Calculated properties

1. Ni7GeO16(10-13) surface [P-3m1], treated as non-magnetic: r2SCAN+U+rVV10 (remark: may be polar) surface formation energy 1.45 J/m²
2. Ag2HgSe2 [P21/c], (001) surface: r2SCAN+rVV10 surface formation energy 0.59 J/m²